Simulation summary

amorphous Ga-Zn oxide (Ga:Zn = 1:2), O atom (bonded to 1 Ga and 2 Zn; 2.59 Å from the defect) at interstitial H (charge -1; as H on metal; nearest metals Ga at 1.5 Å, Zn at 2.2 Å, Zn at 2.3 Å, Zn at 2.9 Å and Zn at 3.4 Å) | r²SCAN (remark: not checked against measurements; a learned potential made the glass; usually not the lowest form at this charge; without the cell's charged background, about 0.2 eV higher per unit of positive charge; with the core hole its sign may differ) | initial-state O 1s binding-energy shift (relative to its element's mean in the defect-free film) -0.18 eV | initial-state O 1s binding-energy shift (relative to the same atom without the defect) -0.28 eV
amorphous indium zinc oxide with an atomic In:Zn ratio of 1:2, O atom (bonded to 3 In and 1 Zn; to 2 In and 1 Zn without the defect; 3.57 Å from the defect) at an O vacancy holding one H (charge -1; as H on metal; the missing O was bonded to 2 In and 2 Zn; nearest metals Zn at 1.9 Å, Zn at 2.0 Å, In at 2.2 Å, In at 2.4 Å and Zn at 3.3 Å) | r²SCAN (remark: not checked against measurements; a learned potential made the glass; it may ionize in a larger cell; metals trap two of the electrons, and in HSE06 such forms are almost never as stable as charge +1; without the cell's charged background, about 0.2 eV higher per unit of positive charge; with the core hole its sign may differ) | initial-state O 1s binding-energy shift (relative to its element's mean in the defect-free film) -0.27 eV | initial-state O 1s binding-energy shift (relative to the same atom without the defect) 0.07 eV
amorphous indium gallium oxide with an atomic In:Ga ratio of 3:1, O atom (bonded to 2 In and 1 Ga; 2.77 Å from the defect) at an O vacancy holding one H (charge +1; as H on metal; the missing O was bonded to 1 In and 2 Ga; nearest metals Ga at 1.7 Å, In at 2.2 Å, Ga at 2.4 Å, Ga at 2.7 Å and Ga at 3.5 Å) | r²SCAN (remark: not checked against measurements; a learned potential made the glass; without the cell's charged background, about 0.2 eV higher per unit of positive charge; with the core hole its sign may differ) | initial-state O 1s binding-energy shift (relative to its element's mean in the defect-free film) -0.52 eV | initial-state O 1s binding-energy shift (relative to the same atom without the defect) 0.08 eV
amorphous InGaZnO_x (In/Ga/Zn molar ratio 4/1/1), O atom (bonded to 2 In and 1 Ga; to 2 In, 1 Ga and 1 Zn without the defect; 3.49 Å from the defect) at interstitial H (charge -1; as a hydroxyl; nearest metals Ga at 2.3 Å, In at 2.4 Å, In at 2.6 Å, Zn at 2.7 Å and In at 2.7 Å) | r²SCAN (remark: not checked against measurements; a learned potential made the glass; metals trap two of the electrons, and in HSE06 such forms are almost never as stable as charge +1; without the cell's charged background, about 0.2 eV higher per unit of positive charge; with the core hole its sign may differ) | initial-state O 1s binding-energy shift (relative to its element's mean in the defect-free film) -0.23 eV | initial-state O 1s binding-energy shift (relative to the same atom without the defect) -0.60 eV
amorphous InGaZnO_x (In/Ga/Zn molar ratio 2/1/1), O atom (bonded to 1 In and 3 Zn; to 1 In and 4 Zn without the defect; 3.73 Å from the defect) at an O vacancy (charge +2; the missing O was bonded to 2 In and 1 Ga; nearest metals In at 2.2 Å, Ga at 2.7 Å, Zn at 2.7 Å, In at 2.7 Å and Zn at 3.0 Å) | r²SCAN (remark: not checked against measurements; a learned potential made the glass; without the cell's charged background, about 0.2 eV higher per unit of positive charge; with the core hole its sign may differ) | initial-state O 1s binding-energy shift (relative to its element's mean in the defect-free film) -0.30 eV | initial-state O 1s binding-energy shift (relative to the same atom without the defect) -0.19 eV
amorphous InGaZnO4 generated with a cooling rate of 3 K/ps, O atom (bonded to 1 In, 1 Ga and 2 Zn; 2.60 Å from the defect) at an O vacancy (charge 0; the missing O was bonded to 1 In, 1 Ga and 2 Zn; nearest metals Ga at 1.5 Å, Zn at 1.5 Å, In at 2.2 Å, Zn at 2.5 Å and Zn at 3.6 Å) | r²SCAN (remark: not checked against measurements; a learned potential made the glass; with the core hole its sign may differ) | initial-state O 1s binding-energy shift (relative to its element's mean in the defect-free film) 0.50 eV | initial-state O 1s binding-energy shift (relative to the same atom without the defect) 0.10 eV
amorphous InGaZnO_x (In/Ga/Zn molar ratio 3/1/2), O atom (neighbours Ga at 1.86 Å (which has 4 O), Ga at 1.96 Å (4 O), In at 2.27 Å (5 O), In at 2.57 Å (6 O); 2.08 Å from the defect) at an O vacancy (charge 0; the missing O was bonded to 1 In, 2 Ga and 1 Zn; nearest metals In at 1.7 Å, Ga at 2.0 Å, Zn at 2.1 Å, Ga at 2.2 Å and In at 3.7 Å) | r²SCAN (remark: not checked against measurements; a learned potential made the glass; it may ionize in a larger cell; with the core hole its sign may differ) | initial-state O 1s binding-energy shift (relative to its element's mean in the defect-free film) 0.38 eV | initial-state O 1s binding-energy shift (relative to the same atom without the defect) 0.70 eV
amorphous indium gallium oxide with an atomic In:Ga ratio of 1:2, O atom (bonded to 2 In and 1 Ga; 2.65 Å from the defect) at an O vacancy holding one H (charge -1; as H on metal; the missing O was bonded to 4 In; nearest metals In at 2.0 Å, In at 2.1 Å, In at 2.2 Å, In at 2.8 Å and Ga at 3.3 Å) | r²SCAN (remark: not checked against measurements; a learned potential made the glass; metals trap two of the electrons, and in HSE06 such forms are almost never as stable as charge +1; without the cell's charged background, about 0.2 eV higher per unit of positive charge; with the core hole its sign may differ) | initial-state O 1s binding-energy shift (relative to its element's mean in the defect-free film) -0.66 eV | initial-state O 1s binding-energy shift (relative to the same atom without the defect) -0.13 eV
amorphous gallium zinc oxide with an atomic Ga:Zn ratio of 1:5, O atom (neighbours Ga at 1.90 Å (which has 4 O), Zn at 1.96 Å (4 O), Zn at 2.04 Å (4 O), Zn at 2.05 Å (4 O); 2.46 Å from the defect) at interstitial H (charge -1; as H on metal; nearest metals Ga at 1.6 Å, Zn at 2.0 Å, Zn at 2.8 Å, Zn at 2.9 Å and Zn at 3.1 Å) | r²SCAN (remark: not checked against measurements; a learned potential made the glass; usually not the lowest form at this charge; includes a lasting rearrangement of the glass; without the cell's charged background, about 0.2 eV higher per unit of positive charge; with the core hole its sign may differ) | initial-state O 1s binding-energy shift (relative to its element's mean in the defect-free film) 0.14 eV | initial-state O 1s binding-energy shift (relative to the same atom without the defect) 0.36 eV
amorphous indium zinc oxide with an atomic In:Zn ratio of 5:1, O atom (bonded to 1 In and 2 Zn; 3.18 Å from the defect) at an O vacancy (charge 0; the missing O was bonded to 1 In and 2 Zn; nearest metals In at 1.7 Å, Zn at 1.7 Å, Zn at 2.6 Å, In at 3.5 Å and In at 3.6 Å) | r²SCAN (remark: not checked against measurements; a learned potential made the glass; with the core hole its sign may differ) | initial-state O 1s binding-energy shift (relative to its element's mean in the defect-free film) -0.36 eV | initial-state O 1s binding-energy shift (relative to the same atom without the defect) 0.08 eV
amorphous indium gallium oxide with an atomic In:Ga ratio of 2:1, O atom (bonded to 3 In and 1 Ga; 3.59 Å from the defect) at interstitial H (charge +1; as a hydroxyl; nearest metals In at 2.6 Å, In at 2.6 Å, In at 2.9 Å, In at 3.2 Å and Ga at 3.4 Å) | r²SCAN (remark: not checked against measurements; a learned potential made the glass; without the cell's charged background, about 0.2 eV higher per unit of positive charge; with the core hole its sign may differ) | initial-state O 1s binding-energy shift (relative to its element's mean in the defect-free film) 0.11 eV | initial-state O 1s binding-energy shift (relative to the same atom without the defect) 0.03 eV
amorphous InGaZnO_x (In/Ga/Zn molar ratio 2/1/2), O atom (bonded to 3 In and 1 Ga; 3.26 Å from the defect) at interstitial H (charge +1; as a hydroxyl; nearest metals In at 2.5 Å, In at 2.7 Å, In at 2.8 Å, Zn at 2.8 Å and In at 2.9 Å) | r²SCAN (remark: not checked against measurements; a learned potential made the glass; includes a lasting rearrangement of the glass; without the cell's charged background, about 0.2 eV higher per unit of positive charge; with the core hole its sign may differ) | initial-state O 1s binding-energy shift (relative to its element's mean in the defect-free film) 0.11 eV | initial-state O 1s binding-energy shift (relative to the same atom without the defect) 0.04 eV